{"formula": "LiAgCO3", "sg": "P2_1", "xc": "r²SCAN", "remark": "doubtful: it includes the strain energy of another functional's geometry", "ΔE_mix vs. P21/m Ag2CO3 and P21/m Li2CO3 [meV per atom]": 10.88}